Within DFT-PBEsol, a (110)-oriented Ba2CdAsBi surface (Cmc2_1) (18.3 Å slab) is found to have a VBM depth below vacuum of 2.66 eV.

a (101)-oriented AuGaSe2 surface (P4_2/m) (17.6 Å slab) was studied in EV93, where its VBM depth below vacuum equals 5.61 eV.

Within DFT (LDA), a sheet of SiSbTe3 (R-3) (2 layers thick) is found to have a VBM depth below vacuum of 5.03 eV.

Within r²SCAN+rVV10, a (001)-oriented Gd2S3-type yttrium sesquioxide surface (6.4 Å slab) is found to have a VBM depth below vacuum of 7.61 eV.

Within TASK, the (110) surface of LiAlTe2 (I-42d) (20.2 Å film) is found to have a VBM depth below vacuum of 6.06 eV.

The (11-20) surface of Ba2AuP (R-3m) (4.6 Å film) was studied in HSEsol+SOC, where its VBM depth below vacuum equals 3.53 eV.

Within DFT-PBEsol, a (11-20)-oriented Cd5SSe3Te surface (R3m) (8.6 Å slab) is found to have a VBM depth below vacuum of 5.62 eV.

Within rVV10, a sheet of Bi2Sb2Se3Te3 (P2/m) (layer count 1) is found to have a VBM depth below vacuum of 5.55 eV.

a (100)-oriented CsMgBi surface (P4/nmm) (5.0 Å slab) was studied in HSE12s, where its VBM depth below vacuum equals 2.78 eV.

Within optB88-vdW, a (11-20)-oriented GeSi8C surface (R3m) (3.7 Å slab) is found to have a VBM depth below vacuum of 5.20 eV.

a (010)-oriented AgInZrTe3 surface (P2_1/m) (8.2 Å slab) was studied in DFT (LDA), where its VBM depth below vacuum equals 5.20 eV.

A (110)-oriented surface of plumbic oxide (PbO2) (C2/m) (8.8 Å slab) was studied in TM, where its VBM depth below vacuum equals 6.75 eV.